Calculated properties

| crystal | symmetry | system | functional | remark | result | expt. |
|---|---|---|---|---|---|---|
| TiCu | #187 | (11-20) surface, 6.8 Å film | PET-MAD-S 1.6 (machine-learned potential) | - | surface energy 1.78 J/m2 | - |
| FeNi3 | Fm-3m | - | WC | - | magnetic moment 1.08 μB/atom | FeNi3 (Cu3Au type, Pm-3m): saturation moment per atom = 1.2 μB (ordered, approximate) |
| orthorhombic LaScO$_{3}$ | #62 | (001) surface, 8.6 Å film | GGA-PBE | - | electron affinity 1.90 eV | - |
| antifluorite Be$_{2}$B | - | aluminum on the beryllium site (AlBe), 1 in 32 | r²SCAN | doubtful: it includes the strain energy of another functional's geometry | substitution energy -0.19 eV | - |
| Cu2Sb-type Fe$_{2}$As | - | neutral arsenic on the iron site (AsFe) (9-fold site), 24-atom cell, As-rich | MACE-MPA-0 (machine-learned potential) | - | formation energy 0.77 eV | - |
| Cr$_{2}$Te$_{3}$ | #148 | (11-20) surface, 10.2 Å film | GGA-PBEsol | - | magnetic moment 1.20 μB/atom | - |
| Bi$_{4}$Sb$_{4}$S$_{6}$Te$_{5}$Se | #6 | - | PBE+D3(BJ) | - | electron effective mass 0.19 m_e | - |
| TiMoCu2 | Pmn21 | (100) surface, 4.4 Å film | GGA-PBEsol | doubtful: it includes the strain energy of another functional's geometry | surface energy 2.10 J/m2 | - |
| Fe4Ni | C2/m | (100) surface, 11.5 Å film | GGA-PBEsol | - | calculated band gap 0.00 eV | - |
| As$_{2}$O$_{3}$ | #14 | two-dimensional (2D) nanosheet, 1 layer | PET-OMAD-S+D3(BJ) (machine-learned potential) | doubtful | cleavage energy 0.43 J/m2 | - |
| Co$_{3}$PdSi$_{4}$ | #146 | gallium on the cobalt site (GaCo), 1 in 12 | GGA-PBEsol | - | lattice constant a 6.385 Å; lattice constant c 7.953 Å; mean distance from the doped site to its 13 nearest neighbours 2.642 Å; change in volume per atom 2.475 % | - |
| 1T-PtSe$_{2}$ | #164 | neutral selenium monovacancy (VSe), 27-atom cell | PBE+D3(BJ) | - | mean outward shift of the defect site's first shell of neighbours 0.016 Å; largest shift of a host atom 0.101 Å | - |
| rock-salt PbSe | Fm-3m | (001) surface, 15.4 Å film | PBE0@PBE | - | ionization potential 5.05 eV | - |
| Hg$_{2}$ZnTe$_{3}$ | #44 | (010) surface, 13.8 Å film | r²SCAN | - | ionization potential 5.17 eV | - |
| LiInNb$_{2}$N$_{4}$ | #22 | - | GGA-PBEsol | - | volume 10.5 Å³/atom | - |
| TiSi$_{3}$C$_{4}$ | #156 | (11-20) surface, 4.7 Å film | GGA-PBEsol | - | mean distance to the nearest neighbour 1.840 Å; distance between the film's outermost nuclei 3.479 Å; shortest distance between two atoms 1.780 Å | - |
| KFe$_{2}$As$_{2}$ | #139 | - | GGA-PBEsol | - | density of states within about 0.4 eV of the Fermi level 0.770 states/eV per atom; spin polarisation near the Fermi level -54.04 %; largest spin moment on one atom 0.811 μB | - |
| GeSiN$_{2}$O | #8 | neutral silicon on the germanium site (SiGe), 30-atom cell | PBE0@PBE | - | calculated widest gap near the Fermi level 5.866 eV; calculated gap between filled and empty levels 5.866 eV | - |
| InP | - | (110)-cut slab, about 8 Å thick, with As for the outermost P | HSE06@PBE | - | calculated smallest direct gap 1.644 eV | - |
| Lu$_{2}$Pd$_{2}$In | #127 | (100) surface, 11.3 Å film | PET-OMat-S (machine-learned potential) | - | surface energy 1.17 J/m2 | - |
| Hf$_{3}$As$_{2}$S$_{3}$ | #189 | - | optB88-vdW | - | density of states within about 0.4 eV of the Fermi level 0.181 states/eV per atom | - |
| HfNb$_{3}$N$_{4}$ | #44 | - | GGA-PBE | - | volume 11.0 Å³/atom | - |
| ScTaC$_{2}$ | #166 | tungsten on the tantalum site (WTa), 1 in 7 | GGA-PBEsol | - | density of states within about 0.4 eV of the Fermi level 0.174 states/eV per atom | - |
| HfZr$_{2}$TiO$_{8}$ | #6 | bismuth on the titanium site (BiTi), 1 in 4 | HSE | doubtful | net spin moment of the cell 1 μB | - |
| CdZn5Se5Te | Cm | neutral Zn vacancy (site 3 of 5), 36-atom cell, from the pure elements | DFT-LDA | doubtful: it includes the strain energy of another functional's geometry | formation energy 3.06 eV | - |
| η-AuSn$_{4}$ | #68 | - | r²SCAN | - | formation energy 0.03 eV/atom | AuSn4 (phase not stated): formation enthalpy = -9.25 kcal/mol (298.15 K) |
| ordered Sc$_{0.6}$Ga$_{0.4}$N | #12 | - | GGA-PBE | - | volume 10.9 Å³/atom | - |
| wolframite-type ScTaO$_{4}$ | #13 | (010) surface, 5.7 Å film | B3LYP | - | electron affinity 2.45 eV | - |
| Co$_{2}$ZrSi$_{2}$ | #139 | - | GGA-PBEsol | - | density of states within about 0.2 eV of the Fermi level 0.494 states/eV per atom | - |
| C54 TiSi2 | Fddd | (010) surface, 10.2 Å film | GGA-PBEsol | - | mean distance to the nearest neighbour 2.503 Å; distance between the film's outermost nuclei 9.243 Å; shortest distance between two atoms 2.479 Å | - |
| In$_{2}$AlGaO$_{6}$ | #146 | - | MACE-MPA-0 (machine-learned potential) | - | shear modulus (Hill average) 81.32 GPa; Young's modulus (Hill average) 210.1 GPa; highest zone-centre vibration of the computed cell 628.1 cm⁻¹; energy of mixing from InGaO3 and InAlO3 in the R3c structure 2.116 meV/atom; Poisson's ratio (Hill average) 0.291; longitudinal speed of sound in a polycrystal 6.582 km/s | - |
| lautite (CuAsS) | Pnma | (001) surface, 5.4 Å film | GGA-PBEsol | - | density of states within about 0.2 eV of the Fermi level 0.251 states/eV per atom | - |